First-principles data

Au (space group Fm-3m), vacancy of Au, in the lowest form on its migration path; DFT-r2SCAN (remark: the same calculation in PBEsol missed its lab check); isotropic principal value of the elastic dipole (positive if it expands the crystal): -7.4 eV
Mo (space group Im-3m), Re on Mo's site; RPBE (remark: the same calculation in PBEsol missed its lab check); isotropic principal value of the elastic dipole (positive if it expands the crystal): -1.4 eV
diamond cubic Si (space group Fd-3m), interstitial Ru, in its lowest form at each charge; DFT-r2SCAN; isotropic principal value of the elastic dipole (positive if it expands the crystal) (charge -1, Fermi level at the valence band top): -0.4 eV
fcc Ir (space group Fm-3m, no. 225), Sc on a lattice site; DFT-r2SCAN (remark: the same calculation in PBEsol missed its lab check); isotropic principal value of the elastic dipole (positive if it expands the crystal): 7.2 eV
Nb (space group Im-3m), Ge on Nb's site; DFT-r2SCAN (remark: the same calculation in PBEsol missed its lab check); isotropic principal value of the elastic dipole (positive if it expands the crystal): -4.2 eV
fcc Cu, Hf on a lattice site; DFT-PBEsol (remark: this method missed its lab check); isotropic principal value of the elastic dipole (positive if it expands the crystal): 10.9 eV
MgO (space group Fm-3m), S on O's site, in its lowest form at each charge; DD-r2SCAN (remark: not checked against measurements); isotropic principal value of the elastic dipole (positive if it expands the crystal) (charge 0): 18.9 eV
B2 AlNi (space group Pm-3m, no. 221), substitutional Li impurity at the Ni site; DFT-PBEsol (remark: not checked against measurements); isotropic principal value of the elastic dipole (positive if it expands the crystal): 2.7 eV
cubic diamond (C), vacancy, energetically preferred configuration in each charge state; DFT-r2SCAN; isotropic principal value of the elastic dipole (positive if it expands the crystal) (charge -1, Fermi level at the valence band top): 1.9 eV
B2 AlRu (space group Pm-3m, no. 221), substitutional Co impurity at the Al site; DFT-r2SCAN (remark: not checked against measurements); isotropic principal value of the elastic dipole (positive if it expands the crystal): -1.5 eV
zinc-blende SiGe, substitutional S impurity at the Si site, ordered phase of the alloy, minimum-energy defect configuration at each q; DFT-r2SCAN (remark: not checked against measurements); isotropic principal value of the elastic dipole (positive if it expands the crystal) (charge +1, Fermi level at the valence band top): 2.5 eV
L12 ScAl3 (space group Pm-3m, no. 221), substitutional Zn impurity at the Sc site; DFT-r2SCAN (remark: not checked against measurements); isotropic principal value of the elastic dipole (positive if it expands the crystal): -0.7 eV